Al₄Zr₂C₅ (R3̄m), r2SCAN-relaxed structure | DFT-PBEsol | ballistic conductance per unit area across the (0001) plane 0.100 ×10¹⁵ S/m² | ballistic conductance per unit area across the (101̄0) plane 0.261 ×10¹⁵ S/m² | ballistic conductance per unit area across the (112̄0) plane 0.264 ×10¹⁵ S/m² | ballistic conductance per unit area across the (101̄1) plane 0.260 ×10¹⁵ S/m²
amorphous-phase InGaZnO₄, In atom (bonded to 4 O and 1 H; to 6 O without the defect; 1.91 Å from the defect) at an O vacancy holding one H (charge -1; as H on metal; the missing O was bonded to 1 In, 1 Ga and 1 Zn; nearest metals Ga at 1.4 Å, In at 1.7 Å, Zn at 2.2 Å, Zn at 3.3 Å and In at 3.5 Å) | DFT-r2SCAN (remark: such values missed their lab check, which had only other elements; a learned potential made the glass; metals trap two of the electrons, and in HSE06 such forms are almost never as stable as charge +1) | ¹¹⁵In nuclear quadrupole coupling constant (C_Q) 120 MHz | electric field gradient asymmetry parameter 0.53
zb-GaN:Sc with Sc on 50% of cation sites, fully relaxed, single Ga₂₄Sc₂₄N₄₈ SQS | HSE06 on r2SCAN+rVV10 geometries (remark: not checked against measurements) | VBO vs. wurtzite phase, anion-site alignment -0.29 eV | conduction band minimum relative to that of the wurtzite phase, anion-aligned -0.23 eV
C-type Sc₂O₃, germanium substitutional on scandium (Ge(Sc)), Wyckoff 8a site with 6 O neighbours, mean distance 2.12 Å, chemical potentials set to the elemental phases | r2SCAN with HSE06 band edges (remark: not checked against measurements) | formation energy with the Fermi level at midgap 5.65 eV | equilibrium charge state for a mid-gap Fermi level 1 e
the gas-phase ligand exchange Ir(acac)(CO)2 + Si2H6 → IrH(CO)2 + CH3C(O)CHC(CH3)OSiH2SiH3, acac: acetylacetonate | ωB97X-D3(BJ) | Δ_rS(298 K, 1 bar) 45.4 J/(mol K) | zero-point energy correction to the reaction enthalpy -0.9 kJ/mol
the gas-phase reaction Rh(EtCp)(cod) → Rh(CH3)(cod) + cyclo[C(CH2)CHCHCHCH], cod: 1,5-cyclooctadiene | rev-vdW-DF2//PBE0-D3(BJ) (remark: the same calculation in ωB97M-V missed its lab check on main-group barriers; the saddle lies below the separated products; a bond opens before this saddle, over an unknown barrier) | activation enthalpy ΔH‡ at 298 K, one step 249.6 kJ/mol
bare C54-phase TiSi₂(001), reaction BuPO3H2 → O2P(OH)Bu* + H* (by O-H scission; BuPO3H2 = butylphosphonic acid), 1.57 nm² surface unit cell, gas-phase pressure of 10 Pa | transition-state theory on r2SCAN+rVV10 (remark: this method missed its lab check on sticking probabilities; the slab has a lower form) | k_B T² d ln k/dT for the reaction from the adsorbed state at 250 °C 0.37 eV | log10 of the first-order pre-exponential factor for reaction of the adsorbed species in s⁻¹ at 250 °C 13.7 | log10(k/s⁻¹) from the adsorbed state at 250 °C 10.2 | log10 of the reactive sticking coefficient at 250 °C 0.0
the reaction CHNH* → CH* + NH* on Ni/Si-terminated NiSi(010) (axes b < a < c) | rev-vdW-DF2 | length of the breaking C-N bond in the transition state 2.16 angstrom | TS imaginary mode frequency with a frozen slab (absolute value) 307 cm^-1 | net adsorbate charge at the transition state from Bader analysis -1.97 e | ZPE correction to E_a,fwd -0.10 eV